According to transition-state theory on r2SCAN on r2SCAN+rVV10 geometries, one H2O molecule in amorphous MgSiO3 (remark: not checked against measurements; a learned potential made the glass; may hold only below about 10^-10 Pa; for the intact gas, which may also react with the glass; uncertain by an order of magnitude or more; a real film may be far more permeable; in some cells a lower path may be missing, or one of the path's saddles is unconfirmed, so the barrier may be too low, or the gas reacts beyond the saddle, or the top is approximate, as no saddle converged) has a log10 of the permeability in mol/(m s Pa) (dilute gas, 25 °C, median over 5 cells) of -41.8.
At the PBEsol on HSE06 geometries level, As on Si's site next to Cl on C's site in 4H-SiC [P63mc] (4H polytype, charge +1, spin 1/2, on the hexagonal site of C and the hexagonal site of Si, about Cs symmetry, nucleus: C with 4 Si at 1.86 to 1.89 Å, 4.39 Å from the atom with the most spin, mean of 2 alike) shows an isotropic ¹³C hyperfine coupling a of 24.4 MHz, an axial ¹³C hyperfine coupling b (A∥ = a + 2b) of 0.90 MHz and a net spin on the atom (in its Voronoi cell) of 0.013 electrons.
At the hybrid DFT (HSE06) level, a nearest-neighbor Ta_Hf–V_O pair in ordered Hf0.5Zr0.5O2 [Pc] (polar orthorhombic phase, Hf and Zr in alternate (001) planes, charge -2, spin 1/2, on the O site with 1 Hf and 2 Zr at a mean 2.11 Å, about C1 symmetry, nucleus: Hf with 7 O at 2.05 to 2.27 Å, 3.45 Å from the atom with the most spin) (remark: hardly checked against measurements for such a metal; the isotropic part lacks core polarization) shows an isotropic ¹⁷⁷Hf hyperfine coupling a of 6.63 MHz and an axial ¹⁷⁷Hf hyperfine coupling b (A∥ = a + 2b) of 0.18 MHz.
At the LC-ωPBE-D3(BJ)/SMD//B3LYP-D4 level, the wet-etch step in which HF and H3O⁺ in water jointly break the In-O bond of the In2O3 cluster model InCl2(H2O)-OIn(OH)2(H2O) (explicit solvation by 3 extra waters, 1 molar etchant in preassociated form, bond from metal to entering group formed first) (remark: this method missed its lab check; the change with temperature is unreliable; the metal has fewer neighbors than in many solids, so may react far more easily than its film; the metal may hold too few waters; ωB97M-V's barriers on metals are below measured ones; forms with a further bridge, which can be much lower, were left out) shows a log10 of the Eyring rate per bond in s⁻¹ (80 °C, 1 mol/L of preassociated etchant) of 6.4.
According to r2SCAN+rVV10, In/GaN(10-10) (single adatom, bare surface) has a distance to the nearest N atom (at the easiest hop's saddle) of 2.54 Å, a height above the clean surface's outermost atom (at the easiest hop's saddle) of 2.04 Å, a Bader charge (at the easiest hop's saddle) of 0.45 e and a magnitude of its Hirshfeld spin moment (at the easiest hop's saddle) of 0.27 μB.
According to ωB97M-V//ωB97X-D3(BJ), the gas-phase dissociative ionization e⁻ + HfI(NMe2) → HfI + NMe2⁺ (rearranged) + 2 e⁻ (remark: not checked against measurements) has a thermochemical threshold energy at 0 K of 9.87 eV.
According to hybrid DFT (HSE06), a nearest-neighbor Zn_Al–V_O pair in alpha-Al2O3 (charge 0, spin 1/2, about C1 symmetry, nucleus: O with 4 Al at 1.87 to 1.98 Å, 3.9 Å from the atom with the most spin) has an isotropic ¹⁷O hyperfine coupling a of -23.1 MHz, an axial ¹⁷O hyperfine coupling b (A∥ = a + 2b) of -4.57 MHz, a quadrupole coupling eQVzz/h of ¹⁷O of 2.61 MHz, a field-gradient asymmetry η of 0.37, a net spin on the atom (in its Voronoi cell) of 0.038 electrons and a net s spin on the atom (in its PAW sphere) of 0.003 electrons.
At the RPBE//rev-vdW-DF2 level, the reaction TiCpCl3* → TiCl3* + (Cp)* on Al-terminated Al3Ti(110) precovered with 7.1 CH3 per nm² (1.4 nm² of surface per periodic cell) (remark: an adsorbed state may be short-lived; the layer has a lower arrangement that the search missed; the program warned about an electronic state; the layer rearranges into a lower form than its reference; the search may have missed a lower arrangement of the layer; the layer is metastable; only an estimate, as no saddle converged; the reactant is unbound in this method, so this means little) shows an activation barrier from the adsorbed reactant of 5.16 eV.
At the rev-vdW-DF2 level, SiCl4/C54-TiSi2(111) (Si termination, Cl precoverage 10.3 nm⁻²) (1.36 nm² of surface per periodic cell) (remark: this method missed its lab check on clean surfaces; the surface itself rearranges; the layer rearranges into a lower form than its reference; an adsorbed state may be short-lived; the layer has a lower arrangement that the search missed; may include a further rebuilding of the surface) shows an adsorption energy (negative if bound) of -0.41 eV and a change in adsorption energy from the clean surface (positive if weaker) of -0.03 eV.
According to DFT (r2SCAN), a Si dangling bond back-bonded to three Si atoms near the HfSiO4/Si(001) interface (0.5 Å into the Si from interface 2, the lower (001) face of Si against HfSiO4, total charge 0, reaction: Si• + H2O → Si-OH + H) (remark: one path at one site in one model; the released atom ends up bonded, not free; an end point may not be fully relaxed; the path dips below its end; not checked against measurements) has an energy of the final state relative to the neutral dangling bond alone and H2O in the gas of -0.47 eV.
According to PBEsol ΔSCF on r2SCAN+rVV10 geometries, an F atom (bonded to Hf of the surface) of reacted XeF2 (split into Xe (with no bond to the surface) and 2 × F (on Hf)) on amorphous HfO2 with 6.7 F atoms/nm² (surface coverage 0.84 nm⁻²) (remark: not checked against measurements; one small patch, and a learned potential made the glass; the surface is metastable, as it has a lower form; other products may be lower) has a core-level F 1s binding-energy shift (relative to F bonded to Xe in gaseous XeF2) of -2.13 eV.
At the LC-ωPBE-D3(BJ)/SMD//B3LYP-D4 with no outer waters level, the aqueous conversion of [SiO(C6H5O)(OH)2]⁻ (tetrahedral, singlet, ligand bound by 1 phenolic O) to [Si(C6H5O)(OH)4]⁻ (trigonal bipyramidal, singlet, ligand bound by 1 phenolic O) (balanced by liquid water; ligand, in any protonation state: phenolate) (remark: not checked against measurements) shows a standard Gibbs energy change at 25 °C of 3.1 kJ/mol.
According to HSE06 on r2SCAN geometries, a Ga atom (bonded to 4 O; 3.09 Å from the defect) at interstitial H (charge +1; as a hydroxyl; nearest metals Zn at 2.3 Å, Ga at 2.4 Å, Ga at 2.9 Å, Zn at 3.0 Å and Ga at 3.1 Å) in amorphous Ga-Zn oxide (Ga:Zn = 2:1) (remark: such values missed their lab check; a learned potential made the glass; includes a lasting rearrangement of the glass) has a quadrupole coupling C_Q of ⁷¹Ga of -13.1 MHz.
At the r2SCAN+rVV10 level, one phosphorus atom on suspended defect-free monolayer 1H-WS2 (at the saddle point for passage through the sheet) (remark: the spin state depends on the k-mesh) shows a net spin moment of 1 μB.
At the HISS level, an O vacancy with 2 La in place of 2 Hf beside it near the interface of amorphous HfO2 on monolayer MoS2 (within non-crystalline HfO2, 1.1 Å from interface no. 1) (remark: one site in one model; the defect moves or rebonds away from this site; a nearby site is lower; a lower state of another sort isn't counted; includes a wider rearrangement of the stack; the same calculation in HSE06 missed its lab check) shows a transition level above valence band of monolayer MoS2 (+1/0) of 0.36 eV.
According to ωB97X-D3(BJ), the gas-phase ligand-exchange TS for ReCl5 + SiH(CH3)3 → ReHCl4 + SiCl(CH3)3 (along the triplet reaction path) has a Re-Cl distance (breaking bond) of 2.39 Å, a Re-Cl Mayer bond order (breaking bond) of 0.71, a Si-H distance (breaking bond) of 1.79 Å, a Si-H Mayer bond order (breaking bond) of 0.25, a Re-H distance (forming bond) of 1.69 Å and a Re-H Mayer bond order (forming bond) of 0.60.